Q: What does revPBE+D3(BJ) give for a two-dimensional crystal of GeSSe?
A: The electron affinity (EA) is 5.44 eV.

Q: What does LDA give for a sheet of SnS2?
A: The electron affinity (EA) is 5.41 eV.

Q: What does r2SCAN give for a two-dimensional crystal of SnPtS₂Se₂?
A: The electron affinity (EA) is 4.80 eV.

Q: What does HSE06@PBE give for a two-dimensional crystal of Hf₂Sn₂TeS₃Se₄ (+2% biaxial strain in its plane)?
A: The electron affinity (EA) is 5.55 eV.

Task: estimate the PBE result for a two-dimensional crystal of HfSn₃Se₆S₂.
Answer: electron affinity (EA) 5.68 eV

Task: estimate the PBE+D3 result for a sheet of Bi2SeS2.
Answer: electron affinity (EA) 3.83 eV

Q: What does LDA give for a two-dimensional crystal of SnO?
A: The electron affinity (EA) is 3.22 eV.

Task: estimate the PBE result for a two-dimensional crystal of Sc₂SbAsSe₃Te₃ (remark: doubtful).
Answer: electron affinity (EA) 4.09 eV

Task: estimate the PBE result for a two-dimensional crystal of GaSe (+0.5% uniaxial strain along a shortest lattice vector).
Answer: electron affinity (EA) 4.04 eV

Q: What does r2SCAN give for a two-dimensional crystal of Pb₂Sn₂I₇Br (+4% biaxial strain in its plane) (remark: doubtful)?
A: The electron affinity (EA) is 4.19 eV.

Q: What does PBE give for a two-dimensional crystal of ordered In₀.₅Ga₀.₅S (remark: doubtful)?
A: The electron affinity (EA) is 4.68 eV.

Task: estimate the PBEsol result for a two-dimensional crystal of GeBiSbSe₄.
Answer: electron affinity (EA) 4.88 eV

Q: What does rev-vdW-DF2 give for a sheet of SnGeS2?
A: The electron affinity (EA) is 4.01 eV.

Q: What does TPSS give for a two-dimensional crystal of AuBr (+1.5% uniaxial strain in its plane, at right angles to a shortest lattice vector)?
A: The electron affinity (EA) is 3.29 eV.

Q: What does PBEsol give for a sheet of Sn4S3Se (+0.75% biaxial strain in its plane) (remark: doubtful)?
A: The electron affinity (EA) is 3.45 eV.

Q: What does r2SCAN give for a two-dimensional crystal of AlIn₄GaTe₃Se₃ (+0.75% biaxial strain in its plane) (remark: doubtful)?
A: The electron affinity (EA) is 3.89 eV.

Q: What does LDA+SOC give for a sheet of MoW3Te8?
A: The electron affinity (EA) is 3.84 eV.

Task: estimate the MS2 result for a two-dimensional crystal of SbGaSe₂Te (remark: doubtful).
Answer: electron affinity (EA) 4.29 eV

Task: estimate the LDA result for a two-dimensional crystal of VZrPTe₂ (remark: doubtful).
Answer: electron affinity (EA) 4.85 eV

Task: estimate the r2SCAN result for a sheet of WMoS4 (on the lattice of WMoSe4).
Answer: electron affinity (EA) 4.88 eV

Task: estimate the HSE06 result for a two-dimensional crystal of ordered Hf₀.₅Ti₀.₅S₃ (-2% biaxial strain in its plane) (remark: doubtful).
Answer: electron affinity (EA) 4.88 eV

Q: What does PBE give for a two-dimensional crystal of PbCdBr₄ (+1% biaxial strain in its plane)?
A: The electron affinity (EA) is 3.92 eV.

Q: What does HSE06@PBE give for a two-dimensional crystal of MoSe₂?
A: The electron affinity (EA) is 3.31 eV.

Q: What does HSE06 give for a two-dimensional crystal of ScSbSe₂Te (remark: doubtful)?
A: The electron affinity (EA) is 4.06 eV.